1. Hg$_7$Pt$_2$Cs$_3$ (No. 139): r²SCAN+rVV10 volume 34.6 Å³ per atom
2. RuGa15Ge4Sb8Te4 (Cm): r²SCAN+rVV10 bulk modulus 56 GPa
3. CrCuO$_2$ (No. 194): r²SCAN+U density 5.60 g/cm³, energy above competing phases -59 meV/atom
4. ordered Ba$_2$Zr$_{0.125}$Ti$_{0.875}$Se$_4$ (No. 8): HSEsol formation energy -1.91 eV per atom